First-principles data

heavily doped GaSb (F-43m) with 1.56% substitution of Ga by Be ([Be] = 2.7×10²⁰ cm⁻³) (periodic array of neutral dopants, at the undoped r2SCAN+rVV10 lattice, no spin-orbit coupling) was studied in TASK on r2SCAN geometries (remark: not checked against measurements), where its depth of the Fermi level below the VBM equals 0.174 eV and its E_CBM − E_F equals 1.082 eV.

Within r2SCAN+rVV10, initially bare GaAs(110), after adsorbing 11.8 H per nm² (1.35 nm² cell) (remark: a rebuilt layer, which a real surface needn't reach; from a provisional projection) is found to have an initial mean ICOHP of intact As–Ga backbonds, surface As later bonded to 1 added H of -5.16 eV and a ⟨ICOHP⟩ of intact As–Ga backbonds, after modification, surface As with 1 added H of -4.90 eV.

Within r2SCAN+rVV10, the reaction Ta-O-H* + AlMe3 → Ta-O-AlMe2* + CH4 (next cycle's ligand exchange; following O-H* + TaCl5 → O-TaCl4* + HCl and then O-TaCl4* + H2O → O-TaCl3(OH)* + HCl and then O-TaCl3(OH)* + H2O → O-TaCl2(OH)2* + HCl and then O-TaCl2(OH)2* + H2O → O-TaCl(OH)3* + HCl and then O-TaCl(OH)3* + H2O → O-Ta(OH)4* + HCl; the grafted Ta is bonded to one O and one OH of the surface) on α-cristobalite SiO2(101) with 4.9 single silanols per nm² (1.63 nm² cell) is found to have a ZPE contribution to E_a (from the adsorbed state) of -0.09 eV, a zero-point energy correction to the transition-state energy relative to the separated reactants of -0.01 eV, a zero-point correction to the adsorption energy of the unreacted molecule of 0.08 eV and a ZPE correction to the reaction energy from separated reactants to separated products of 0.10 eV.

A Hf atom (in C12H30HfN3; bonded to 3 N, and to 2 O of the surface) of reacted Hf(NEt2)4 (split into C12H30HfN3 (on O) and C4H10N (on Mo)) on Mo(110) slab with a p(2×1) array of O adatoms in threefold-coordinated hollows (½ monolayer) (coverage 0.55 per nm²) was studied in RPBE ΔSCF on r2SCAN+rVV10 geometries (remark: its lab check passed, but had no case like this; its calibration, in a metal, may not carry over; other products may be lower; less sure for a transition metal in a compound), where its Hf 4f7/2 core-level binding energy relative to E_F (calibrated against one experimental peak) equals 15.57 eV.

The reaction Si-H* + BEt3 → Si-BEt2* + C2H6 (ligand exchange on a hydrogen-ended surface) on Si(100)-2×1 slab with the dangling bond of every dimer atom saturated by one H (1.18 nm² cell) was studied in HSE06-D3(BJ)//r2SCAN+rVV10 (remark: its k-points omit Γ, so the gap may be too wide), where its lowest unoccupied eigenvalue of the final-state slab (E_vac = 0, any gas-phase product removed) equals -3.09 eV.

An O atom (bonded to 3 In; 3.83 Å from the defect) at an O vacancy holding one H (charge -1; as H on metal; the missing O was bonded to 2 In and 2 Zn; nearest metals Zn at 1.7 Å, In at 2.2 Å, Zn at 2.3 Å, In at 2.6 Å and Zn at 3.7 Å) in a-In–Ga–Zn–O with cation ratio In:Ga:Zn = 3:1:1 was studied in DFT (r2SCAN) (remark: not checked against measurements; a learned potential made the glass; it may ionize in a larger cell; metals trap two of the electrons, and in HSE06 such forms are almost never as stable as charge +1; without the cell's charged background, about 0.2 eV higher per unit of positive charge; with the core hole its sign may differ), where its initial-state chemical shift of the O 1s binding energy from its mean in the defect-free film equals -0.32 eV and its O 1s binding energy shift without final-state effects, relative to the same atom in the absence of the defect equals -0.14 eV.

interstitial H in the subsurface of ferromagnetic Co(0001) (the most weakly bound atom of an adsorbed layer of 10.5 H atoms/nm² (5 per cell), with the others left on the surface, most stable site 2.15 to 4.3 Å deep) was studied in RPBE on rescaled rev-vdW-DF2 geometries (remark: the same calculation in rev-vdW-DF2 missed its lab check on pure metals), where its energy relative to the H adatom equals 0.57 eV.

The etch step (*Ge)(*GeH)2GeH + I(g) → (*Ge)(*GeH)2Ge• + HI(g) (I• taking H) on Ge(110), with one H on each top Ge atom (1.36 nm² cell) was studied in HSE06-D3(BJ)//r2SCAN+rVV10 with a CCSD(T) cluster correction (remark: not checked against measurements; without the halogen atom's spin-orbit coupling), where its adsorption energy E_ads before reaction (negative = exothermic) equals -0.44 eV and its reaction energy from separated reactants to separated products equals -0.14 eV.